First-principles data

Calculations on the (11-20) facet of trigonal Hg2 Te3 Zn1 in P3m1, No. 156 (thickness t = 4.5 Å) with HSE06 hybrid DFT (remark: doubtful: it includes the strain energy of another functional's geometry) yield a surface energy of 0.11 J/m2.